DFT results

formula  space group  system  method  remark  result
MgCu9In2  C2/m  point defect V_Cu⁰ (site 2 of 3), 36-atom cell  PBEsol  -  electronic DOS in a window of about ±0.4 eV centered on the Fermi energy 0.369 states/eV per atom
V2Cu  Fmmm  -  PBEsol  -  electronic DOS in a window of about ±0.4 eV centered on the Fermi energy 0.863 states/eV per atom
CaNi2Ga  P6_3/mmc  -  WC  -  electronic DOS in a window of about ±0.4 eV centered on the Fermi energy 0.630 states/eV per atom
Hf6Ni2CO  C2/m  -  WC  -  electronic DOS in a window of about ±0.4 eV centered on the Fermi energy 0.544 states/eV per atom
PuSi2  P6/mmm  point defect V_Si⁰, 36-atom cell  PBEsol  not the ground state  electronic DOS in a window of about ±0.4 eV centered on the Fermi energy 2.047 states/eV per atom; degree of spin polarisation around EF 74.36 %; maximum site-projected spin moment 4.779 μ_B
Nb2V3Rh  P6_3/mmc  -  HSE06  -  electronic DOS in a window of about ±0.4 eV centered on the Fermi energy 0.690 states/eV per atom; polycrystalline shear modulus in the Voigt-Reuss-Hill approximation 87.21 GPa; Young's modulus E in the Hill approximation 232.2 GPa; c11 340.2 GPa; c12 163.3 GPa; c13 167.9 GPa
Pt5Se9Te  P3m1  -  HSE06+D3(BJ)  -  electronic DOS in a window of about ±0.4 eV centered on the Fermi energy 0.176 states/eV per atom
CaMg3Al8  P3m1  neutral Al vacancy (site 3 of 4), 36-atom cell  r2SCAN  -  electronic DOS in a window of about ±0.4 eV centered on the Fermi energy 0.418 states/eV per atom
ScZr4N  P-1  -  HSE06  -  electronic DOS in a window of about ±0.4 eV centered on the Fermi energy 0.644 states/eV per atom
MgY2Al  P4/mmm  -  r2SCAN+D3(BJ)+SOC  -  electronic DOS in a window of about ±0.4 eV centered on the Fermi energy 0.652 states/eV per atom
Mg2RhSi  P6_3/mmc  point defect V_Si⁰, 32-atom cell  r2SCAN+D3(BJ)-ATM  doubtful  electronic DOS in a window of about ±0.4 eV centered on the Fermi energy 0.295 states/eV per atom
Sc3GaCN  P-3m1  point defect Cd_Ga, 1 in 6  HSE06  -  electronic DOS in a window of about ±0.4 eV centered on the Fermi energy 0.404 states/eV per atom
La2Pd3AuGa4  P-4m2  neutral Au-on-La antisite, 30-atom cell  PBEsol  -  electronic DOS in a window of about ±0.4 eV centered on the Fermi energy 0.571 states/eV per atom
Zr2CuS4  I4_1/amd  point defect Zn_Cu, 1 in 4  GFN1-xTB (tight binding)  -  electronic DOS in a window of about ±0.4 eV centered on the Fermi energy 1.794 states/eV per atom
Ti3NbGe8  C222  -  r2SCAN  -  electronic DOS in a window of about ±0.4 eV centered on the Fermi energy 0.307 states/eV per atom
Sc3Ru2Co  C2/m  -  HSE12s  -  electronic DOS in a window of about ±0.4 eV centered on the Fermi energy 0.473 states/eV per atom